Simulation summary

DD-r2SCANH with spin-orbit coupling gives Cd₄HgS₅ (R3m) a theoretical band gap of 1.84 eV.

GW (G0W0@HSE06) gives Si₂Se (Cmcm) (start: HSE06) a theoretical band gap of 1.04 eV.

r2SCANh predicts that SnCd₇Si₈P₁₆ (I-4) (no spin) has a V/N of 21.4 Å^3/atom.

PBEsol predicts that a (010)-oriented Ni₇CoSi₈ surface (P-1) (no spin) has an electron work function of 4.69 eV.

a search for surface states (r2SCAN) predicts that BeGeN₂ (Pna2₁) (remark: may differ on a face or cut of like energy) has a theoretical intrusion of empty surface bands into the bulk gap of 0.89 eV, a theoretical intrusion of filled surface bands into the bulk gap of 0.15 eV and a theoretical combined extension of occupied and unoccupied surface states into the gap of 1.05 eV.

HSE06 predicts that LiAlTe2 (I-42d) has a theoretical band gap of 3.08 eV.

r2SCAN gives GaSrN (P4/nmm) a crystallographic density Dx of 5.08 g/cm3, an energy relative to competing phases of 22 meV atom⁻¹, a cohesive energy of 3.86 eV per atom and an electronic density of states at the Fermi level N(EF) of 0.17 per eV per atom.

a learned potential, on slabs that it relaxed and DFT didn't gives Ta₃Zr₃N (Fd-3m) a Wulff-averaged surface energy from slabs optimized by a machine learning interatomic potential without DFT relaxation of 2.273 J m-2, a fractional contribution of the dominant facet family to the Wulff surface area, using MLFF-relaxed rather than DFT-relaxed slabs of 41 %, a Wulff shape flatness (MLIP-relaxed slabs, no DFT relaxation) of 1, an equilibrium crystal shape (ECS) elongation from MLFF-relaxed slabs without DFT relaxation of 1 and a Wulff shape sphericity (MLIP-relaxed slabs, no DFT relaxation) of 0.97.